1. interstitial B at the coincidence interface of Si-terminated CoSi2(111) with Ru(0001), most stable interstitial site, one solute atom per 0.86 nm², matched at 7:13 surface cells, rotated by 5.2°, Ru strained by 2% and 2%: DFT-r2SCAN (remark: not checked against measurements; an idealized interface, with no sites tried inside the Ru; it's nearly two separate defects in one place; it has slipped into the other material's first layer) segregation energy from its most stable form, which pushes one Co off its site into an interstice, in bulk CoSi2 (negative if bound) -1.12 eV
2. interfacial boron interstitial in coincidence-matched CoSi₂(111)/Ti(0001) with the CoSi₂ slab terminated by Si, most stable interstitial site, one solute atom per 0.86 nm², matched at 7:12 surface cells, rotated by 10.9°, Ti strained by -2.2% and -2.2%: DFT-r2SCAN (remark: not checked against measurements; an idealized interface, with no sites tried inside the Ti; the partner has distorted; it's nearly two separate defects in one place; the host has moments that may be an artifact; the interface was relaxed in a higher electronic state) segregation energy from its most stable form, which pushes one Co off its site into an interstice, in bulk CoSi2 (negative if bound) -1.89 eV
3. interstitial C at the coincidence interface of Si-terminated CoSi2(111) with two sheets of graphene, most stable interstitial site that displaces no host atom, one solute atom per 1.10 nm², matched at 3:7 surface cells, rotated by 10.9°, graphene strained by 0.1% and 0.1%: r²SCAN+rVV10 (remark: not checked against measurements; an idealized interface, with no sites tried inside the graphene; it's nearly two separate defects in one place) segregation energy from its most stable form, which pushes one Co off its site into an interstice, in bulk CoSi2 (negative if bound) -0.50 eV